Simulation summary

ordered Mg0.375Zn0.625O (space group P3m1), +3% uniaxial deformation along [1-100] by SevenNet-0 (machine-learned potential) -> strain energy Es 3.997 meV atom⁻¹, longitudinal stress in uniaxial tension (+) or compression (−) 3.554 GPa
SnSi2O6 (space group C2), -1% uniaxial strain along [001] by rigid-ion Morse (force field) -> strain energy Es 0.255 meV atom⁻¹, longitudinal stress in uniaxial tension (+) or compression (−) -0.560 GPa
ordered CdS0.25Se0.5Te0.25 (space group Pmm2), -2% uniaxial deformation along [010] by optB88-vdW -> strain energy Es 1.445 meV atom⁻¹, longitudinal stress in uniaxial tension (+) or compression (−) -0.797 GPa
In2SbCl (space group Pmn21), ε = +2% along [010], all other strain components zero by PBEsol -> strain energy Es 1.700 meV atom⁻¹, longitudinal stress in uniaxial tension (+) or compression (−) 0.927 GPa
tetragonal HfO2, ε = +1.6% along [100], all other strain components zero by MACE-MPA-0 (machine-learned potential) -> strain energy Es 3.033 meV atom⁻¹, longitudinal stress in uniaxial tension (+) or compression (−) 5.282 GPa
ordered AlP0.5As0.5 (space group R3m), +2.4% [0001]/[1-100] shear strain by GFN1-xTB (tight binding) -> strain energy Es 1.083 meV atom⁻¹, τ_shear 0.666 GPa
MgZnSi2O6 (space group C2/c), +0.75% shear strain between [100] and [010] by PBEsol -> strain energy Es 0.122 meV atom⁻¹, τ_shear 0.460 GPa
Pb2TiSnO6 (space group I4/m), +1% biaxial strain in the (110) plane, other dimensions held by SevenNet-0 (machine-learned potential) -> strain energy Es 3.058 meV atom⁻¹, average in-plane normal stress (+ tensile, − compressive) 3.628 GPa
BiSbSeTe2 (space group Cm), -0.8% uniaxial deformation along [100] by PBE+D3(BJ) -> strain energy Es 0.206 meV atom⁻¹, longitudinal stress in uniaxial tension (+) or compression (−) -0.262 GPa
ordered Ta0.5Nb0.5MoS4 (space group Imm2), (010) in-plane biaxial strain of +1% by rev-vdW-DF2 -> strain energy Es 3.043 meV atom⁻¹, average in-plane normal stress (+ tensile, − compressive) 2.607 GPa
ordered Ge0.125Si0.875 (space group R3), (0001) in-plane biaxial strain of -3% by Tersoff (force field) -> strain energy Es 17.07 meV atom⁻¹, average in-plane normal stress (+ tensile, − compressive) -4.967 GPa
ordered In0.75Ga0.125Al0.125N (space group Pm), (001) in-plane biaxial strain of -0.5% by PBE -> strain energy Es 0.655 meV atom⁻¹, average in-plane normal stress (+ tensile, − compressive) -1.288 GPa
CuSnO2, sheet, +1% uniaxial strain along a shortest lattice vector by PET-MAD-S 1.6 (machine-learned potential) -> strain energy Es 0.704 meV atom⁻¹, in-plane uniaxial stress (+ tensile, − compressive) 0.610 N/m
ilmenite-type MnSnO3, (0001) in-plane biaxial strain of -1.5% by SevenNet-l3i5 (machine-learned potential) -> strain energy Es 5.012 meV atom⁻¹, average in-plane normal stress (+ tensile, − compressive) -4.290 GPa
BaCaTi2O6 (space group P4mm), -1% biaxial strain in the (001) plane by MACE-MPA-0 (machine-learned potential) -> strain energy Es 0.642 meV atom⁻¹, average in-plane normal stress (+ tensile, − compressive) -0.570 GPa
ordered Mg0.25Cd0.25Zn0.5O (space group P3m1), +2% uniaxial deformation along [11-20] by PET-OMAD-S (machine-learned potential) -> strain energy Es 1.412 meV atom⁻¹, longitudinal stress in uniaxial tension (+) or compression (−) 1.772 GPa
platinum nickel silicide PtNi3Si4 (space group Pmc21), -2% uniaxial deformation along [100] by PBE (remark: doubtful) -> strain energy Es 2.241 meV atom⁻¹
intermetallic Fe13Co3 (space group P4/mmm), (001) in-plane biaxial strain of -3% by EAM (force field) -> strain energy Es 11.20 meV atom⁻¹, average in-plane normal stress (+ tensile, − compressive) -4.917 GPa
PdInSn2 (space group P-3m1), +2.4% biaxial strain in the (10-10) plane, other dimensions held by PET-OMat-S (machine-learned potential) -> strain energy Es 9.820 meV atom⁻¹, average in-plane normal stress (+ tensile, − compressive) 2.396 GPa
Y6ScAlN8 (space group P2/m), +1.5% uniaxial strain along [100], other dimensions held by PBEsol -> strain energy Es 2.779 meV atom⁻¹, longitudinal stress in uniaxial tension (+) or compression (−) 4.614 GPa
intermetallic Sc2In (space group P63/mmc), (11-20) in-plane biaxial strain of +0.5% by MACE-MPA-0 (machine-learned potential) -> strain energy Es 0.444 meV atom⁻¹, average in-plane normal stress (+ tensile, − compressive) 0.605 GPa
hexagonal close-packed Al, +4.5% [1-100]/[11-20] shear strain by r2SCAN (remark: doubtful) -> strain energy Es 4.047 meV atom⁻¹
cubic LaAlO3 (space group Pm-3m), ε = +3% along [111], all other strain components zero by PET-OMAD-S (machine-learned potential) -> strain energy Es 10.56 meV atom⁻¹, longitudinal stress in uniaxial tension (+) or compression (−) 9.935 GPa
Cd2ZnS2Se (space group I-4m2), (001) in-plane biaxial strain of -0.5% by LDA -> strain energy Es 0.210 meV atom⁻¹, average in-plane normal stress (+ tensile, − compressive) -0.292 GPa